First-principles data

According to r2SCAN+D3(BJ)-ATM, neutral V_As (site 5 of 6) in AlGaAs₂ (P3m1) (supercell of 48 atoms) (remark: doubtful: the moment doesn't fit the electron count, so bands are partly filled on this k-mesh) has a net magnetic moment of the simulation cell (spin only) of 0.778 μ_B and a maximum local spin moment of 0.066 μ_B. At the HSE level, Y2Ir4RhB4 (Fmmm) shows a DOS near E_F (about ±0.4 eV) of 0.217 states/eV per atom. According to HSE, neutral V_Ag in Cu₂Ag (I4/mmm) (in the copper-rich limit, using a cell of 27 atoms) (remark: doubtful: it includes the strain energy of another functional's geometry) has a formation enthalpy of 1.0 eV. According to HSE, Ga₂Au₄Y₃ (010) (C2/m) (6.8 Å thick film) has a DOS near E_F (about ±0.2 eV) of 0.450 states/eV per atom. According to HSE, FeCd₄OSe₄ (I4̄) has a maximum local spin moment of 3.553 μ_B. According to PET-OMAD-S (machine-learned potential), Pd₂ZrBaSb₂ (P3̄m1) has an arithmetic mean of the Voigt and Reuss shear moduli of 34.53 GPa, an isotropic Young's modulus in the Voigt–Reuss–Hill (VRH) scheme of 89.68 GPa, an elastic constant C11 of 154.3 GPa, an elastic constant C12 of 70.92 GPa, an elastic constant C13 of 42.12 GPa and an elastic constant C33 of 87.65 GPa. According to PET-OMat-S (machine-learned potential), Au4Ag2Cd3 (C2/m) has an E_form of -0.1 eV atom⁻¹. At the r²SCAN level, Pt₂Hf₃Mg (110) (Pmc2₁) (7.8 Å thick film) shows an average nearest-neighbor distance ⟨d_NN⟩ of 2.649 Å, a slab thickness between the outermost nuclei of 6.982 Å and a shortest nearest-neighbor distance of 2.551 Å. According to MACE-MPA-0 (machine-learned potential), a neutral Fe vacancy (site 1 of 3) in Fe3Co (P4/nmm) (32-atom cell, Co-rich) has a formation enthalpy of 2.1 eV. At the DFT-LDA level, Al₆Cu₄CaSr (P6/mmm) (remark: doubtful: it includes the strain energy of another functional's geometry) shows an E_form of -0.3 eV atom⁻¹. According to HSE03, hafnium monoxide (P6̄2m) has an atomic volume of 12 A^3/atom. At the SOGGA level, a thin (0001)-oriented layer of CuPd₃ (about 9 Å thick, with zinc in place of the outermost copper) shows a vacuum work function of 5.0 eV. According to GAM, neutral Cd_Te (site 3 of 3) in Cd₆Pb₂Se₅Te₃ (P1) (vs. pure elements, 32 atoms/cell) (remark: doubtful: it includes the strain energy of another functional's geometry) has a formation enthalpy of 2.2 eV. At the PBEsol+DMFT level, Cd substituting for Mn in MnAuSe4 (P2/m) (12.5% Cd) shows a maximum PM-phase persistent d-shell moment of 2.613 μ_B and a maximum equal-time d-shell moment of 2.958 μ_B. At the r²SCAN level, Ir₂Zr₂La (100) (I4/mmm) (4.5 Å thick film) shows a DOS near E_F (about ±0.2 eV) of 0.982 states/eV per atom. According to GGA-PBEsol, neutral V_Se (4-fold site) in BiBaSe₃ (P1̄) (vs. pure elements, 30 atoms/cell) has a formation enthalpy of 0.5 eV.